Simulation summary

Measurements on TiO2 (anatase, I41/amd) find a mean surface energy of 0.74 J/m² (anhydrous surface).
Task: estimate the MACE-MPA-0+D3(BJ) (machine-learned potential) result for a (100)-oriented surface of titania (anatase) (5.7 Å thick film).
Answer: surface energy 0.9 J/m2

Task: estimate the PBE result for a (100)-oriented surface of monoclinic magnesium metasilicate [C2/m, no. 12] (5.2 Å thick film).
Answer: surface energy 0.9 J/m2

Q: What does optB88-vdW give for a (112̄0)-oriented surface of rhombohedral Zn₅S₄Se [R3m, no. 160] (3.8 Å thick film) (remark: doubtful: it includes the strain energy of another functional's geometry)?
A: The surface energy is 0.5 J/m2.

Q: What does PET-OMAD-S (machine-learned potential) give for a (112̄0)-oriented surface of rhombohedral GaAlP₂ [R3m, no. 160] (3.9 Å thick film)?
A: The surface energy is 0.8 J/m2.

Task: estimate the r2SCAN+D3(BJ)-ATM result for a (001)-oriented surface of orthorhombic lanthanum scandate (11.3 Å thick film).
Answer: surface energy 1.5 J/m2

Q: What does SevenNet-l3i5 (machine-learned potential) give for a (110)-oriented surface of orthorhombic Ni₂GeSi [Pmm2, no. 25] (4.6 Å thick film)?
A: The surface energy is 0.7 J/m2.

Q: What does EAM (force field) give for a (110)-oriented surface of tetragonal CoAu [P4/mmm, no. 123] (5.9 Å thick film)?
A: The surface energy is 1.4 J/m2.

Q: What does r2SCAN give for a (110)-oriented surface of cubic TiNiSi [F4̄3m, no. 216] (7.9 Å thick film) (remark: doubtful: it includes the strain energy of another functional's geometry)?
A: The surface energy is 2.6 J/m2.

Task: estimate the PBE result for a (112̄0)-oriented surface of trigonal TaVC [P3m1, no. 156] (4.5 Å thick film).
Answer: surface energy 3.3 J/m2

Q: What does LDA give for the (100) surface of MgCuP [Pnma] (12.9 Å film) (remark: doubtful: it includes the strain energy of another functional's geometry)?
A: The surface energy is 1.3 J/m2.

Task: estimate the PBEsol result for a (001)-oriented surface of orthorhombic Au₃Ag₂ [Immm, no. 71] (7.2 Å thick film).
Answer: surface energy 1.2 J/m2

Q: What does r2SCAN give for a (111)-oriented surface of cubic LuIn₃ [Pm3̄m, no. 221] (5.2 Å thick film) (remark: doubtful: it includes the strain energy of another functional's geometry)?
A: The surface energy is 0.8 J/m2.

Task: estimate the PBEsol result for a (112̄0)-oriented surface of rhombohedral TiCrC₂ [R3̄m, no. 166] (5.9 Å thick film) (remark: doubtful).
Answer: surface energy 3.1 J/m2

Q: What does r2SCAN give for a (100)-oriented surface of tetragonal IrGa₃ [P4₂/mnm, no. 136] (16.2 Å thick film) (remark: doubtful: it includes the strain energy of another functional's geometry)?
A: The surface energy is 1.5 J/m2.

Task: estimate the PBEsol result for a (010)-oriented surface of monoclinic Ga₃AlAs₄ [Cm, no. 8] (4.1 Å thick film) (remark: doubtful: it includes the strain energy of another functional's geometry).
Answer: surface energy 0.5 J/m2

Q: What does LDA give for a (100)-oriented surface of orthorhombic Ti₂VMoN₂ [Imm2, no. 44] (8.0 Å thick film) (remark: doubtful: it includes the strain energy of another functional's geometry)?
A: The surface energy is 2.4 J/m2.

Task: estimate the PBEsol result for a (010)-oriented surface of monoclinic Pb₂SSe [C2/m, no. 12] (8.4 Å thick film) (remark: doubtful: it includes the strain energy of another functional's geometry).
Answer: surface energy 0.4 J/m2

Q: What does vdW-DF give for a (110)-oriented surface of tetragonal MnNi₄ [I4/mmm, no. 139] (3.4 Å thick film) (remark: doubtful: it includes the strain energy of another functional's geometry)?
A: The surface energy is 2.4 J/m2.

Task: estimate the LDA result for a (010)-oriented surface of monoclinic NiCu₃ [C2/m, no. 12] (6.3 Å thick film) (remark: doubtful: it includes the strain energy of another functional's geometry).
Answer: surface energy 2.3 J/m2

Task: estimate the SevenNet-0 (machine-learned potential) result for a (112̄0)-oriented surface of hexagonal Co₃Ge₂ [P6̄m2, no. 187] (3.9 Å thick film).
Answer: surface energy 1.1 J/m2

Q: What does WC give for a (100)-oriented surface of rutile germania (8.9 Å thick film) (remark: doubtful: it includes the strain energy of another functional's geometry)?
A: The surface energy is 1.0 J/m2.

Q: What does MACE-MPA-0 (machine-learned potential) give for a (100)-oriented surface of tetragonal NbNiAl₂ [I4̄m2, no. 119] (3.8 Å thick film)?
A: The surface energy is 1.6 J/m2.

When Ag (Fm-3m) is measured, the mean surface energy is 1.14 J/m² (crystal-vapour).
Q: What does LDA give for a (0001)-oriented surface of hcp elemental silver [P6₃/mmc, no. 194] (18.8 Å thick film) (remark: doubtful: it includes the strain energy of another functional's geometry)?
A: The surface energy is 1.1 J/m2.

Task: estimate the r2SCAN result for a (110)-oriented surface of α-molybdenum monoboride (4.4 Å thick film) (remark: doubtful: it includes the strain energy of another functional's geometry).
Answer: surface energy 2.8 J/m2

Task: estimate the PBE result for the (11-20) surface of NaBiSe2 [R3m] (4.9 Å film) (remark: doubtful: it includes the strain energy of another functional's geometry).
Answer: surface energy 0.2 J/m2

Q: What does MACE-MPA-0+D3(BJ) (machine-learned potential) give for a (110)-oriented surface of cubic niobium iron antimonide [F4̄3m, no. 216] (16.8 Å thick film)?
A: The surface energy is 2.3 J/m2.

Task: estimate the optB88-vdW result for a (110)-oriented surface of cubic lithium antimonide [Fm3̄m, no. 225] (18.5 Å thick film) (remark: doubtful: it includes the strain energy of another functional's geometry).
Answer: surface energy 0.7 J/m2

Task: estimate the PBE result for a (100)-oriented surface of orthorhombic PtPdSi₂ [Pmn2₁, no. 31] (3.5 Å thick film) (remark: doubtful: it includes the strain energy of another functional's geometry).
Answer: surface energy 1.3 J/m2

Task: estimate the PBE result for the (001) surface of rock-salt HfN [Fm-3m] (6.8 Å film).
Answer: surface energy 1.5 J/m2

Task: estimate the PET-OMat-S (machine-learned potential) result for the (110) surface of Sc2BC2 [I4/mmm] (4.7 Å film).
Answer: surface energy 1.2 J/m2

Task: estimate the optB86b-vdW result for a (010)-oriented surface of orthorhombic ZrTiN₂ [Pmmn, no. 59] (6.7 Å thick film) (remark: doubtful: it includes the strain energy of another functional's geometry).
Answer: surface energy 1.7 J/m2

Q: What does PET-OMAD-S (machine-learned potential) give for the (110) surface of fluorite-type CoSi2 [Fm-3m] (7.5 Å film)?
A: The surface energy is 1.9 J/m2.